{"compound": "Zn2Ni3W", "space_group": "P4/mmm", "method": "HSE12s", "density of states within about 0.2 eV of the Fermi level [states/eV per atom]": 0.391}
{"compound": "Ru3Ti2Y (110)", "space_group": "P4/mmm", "system": "film thickness 6.6 Å", "method": "DFT-PBEsol", "remark": "doubtful", "density of states within about 0.2 eV of the Fermi level [states/eV per atom]": 1.016}
{"compound": "PdCoSi4 (11-20)", "space_group": "R-3m", "system": "film thickness 3.9 Å", "method": "DFT-PBEsol", "density of states within about 0.2 eV of the Fermi level [states/eV per atom]": 0.428}
{"compound": "PdSrP (001)", "space_group": "P213", "system": "film thickness 6.4 Å", "method": "BLYP", "density of states within about 0.2 eV of the Fermi level [states/eV per atom]": 0.462}
{"compound": "V3Cu", "space_group": "Cmmm", "system": "(010) surface, 5.8 Å film", "method": "HISS", "density of states within about 0.2 eV of the Fermi level [states/eV per atom]": 0.652}
{"compound": "CoTi4 (100)", "space_group": "I4/m", "system": "film thickness 7.0 Å", "method": "BEEF-vdW", "density of states within about 0.2 eV of the Fermi level [states/eV per atom]": 1.272}
{"compound": "Sn4Ni3Pt2 (11-20)", "space_group": "P3m1", "system": "film thickness 8.3 Å", "method": "DFT-PBEsol", "density of states within about 0.2 eV of the Fermi level [states/eV per atom]": 0.623}
{"compound": "LaBaTe2 (11-20)", "space_group": "R-3m", "system": "film thickness 11.6 Å", "method": "DFT-PBEsol", "remark": "doubtful", "density of states within about 0.2 eV of the Fermi level [states/eV per atom]": 0.564}
{"compound": "Rh6Ti2B (111)", "space_group": "Fm-3m", "system": "film thickness 18.0 Å", "method": "HISS", "density of states within about 0.2 eV of the Fermi level [states/eV per atom]": 0.526}
{"compound": "Pb2AlHf5 (101)", "space_group": "I4/mcm", "system": "film thickness 9.8 Å", "method": "hybrid DFT (HSE06)", "density of states within about 0.2 eV of the Fermi level [states/eV per atom]": 0.667}
{"compound": "CoZr4", "space_group": "Ibam", "method": "GAM", "density of states within about 0.2 eV of the Fermi level [states/eV per atom]": 1.336}
{"compound": "TaHfB4 (11-20)", "space_group": "P6/mmm", "system": "film thickness 7.8 Å", "method": "rMS-RPBEl", "density of states within about 0.2 eV of the Fermi level [states/eV per atom]": 0.205}
{"compound": "NiCo2Fe2", "space_group": "R3m", "method": "DFT (r2SCAN)", "density of states within about 0.2 eV of the Fermi level [states/eV per atom]": 0.870, "spin polarisation near the Fermi level [%]": -69.87, "largest spin moment on one atom [μB]": 2.902}
{"compound": "ordered In0.5Ga0.5Bi", "system": "(110) thin film, thickness ≈ 13 Å, indices referred to the ordered cell, Sb substituted for the outermost Bi", "method": "HSE03", "remark": "doubtful", "density of states within about 0.2 eV of the Fermi level [states/eV per atom]": 0.360}
{"compound": "PtAl3", "space_group": "Pnma", "system": "(100) surface, 3.4 Å film", "method": "hybrid DFT (HSE06)", "density of states within about 0.2 eV of the Fermi level [states/eV per atom]": 0.378}
{"compound": "Co3Ru2", "space_group": "Immm", "method": "HISS", "density of states within about 0.2 eV of the Fermi level [states/eV per atom]": 0.436, "spin polarisation near the Fermi level [%]": -21.31, "largest spin moment on one atom [μB]": 1.970}